Simulation summary

formula; symmetry; system; functional; valence band maximum below the vacuum level [eV]
InGa₄P₃As₂; No. 160; (112̄0)-oriented surface, 7.9 Å film; GGA-PBEsol; 5.18